Within HSE06 ΔSCF on r²SCAN geometries, an O atom (neighbours Ga at 1.84 Å (which has 5 O), Ga at 1.89 Å (5 O), Ga at 2.01 Å (6 O)) in amorphous In-Ga-Zn-O (In:Ga:Zn = 1:4:1) (defect-free, quenched sample 3) (remark: not checked against measurements; a learned potential made the glass) is found to have an O 1s XPS binding energy shift vs. the mean over O atoms in the defect-free film of -0.41 eV. Within HSE06 on r²SCAN geometries, the metal atom (of those within 4 Å) whose 1s level changes most at an O vacancy (charge +2) in amorphous InGaZnO4 of low density (5.24 g/cm³) (remark: such values missed their lab check, which had only other elements; a learned potential made the glass; some sites aren't minima in HSE06; some sites include a lasting rearrangement of the glass) is found to have an absolute value of C_Q(¹¹⁵In), averaged over 6 In-occupied sites of 392 MHz, a smallest absolute ¹¹⁵In quadrupole coupling constant C_Q among 6 sites where the atom is In of 282 MHz, a magnitude of the ¹¹⁵In NQCC C_Q, highest of 6 In-occupied sites of 703 MHz and a 1σ spread in the magnitude of C_Q(¹¹⁵In) across 6 In sites of 158 MHz.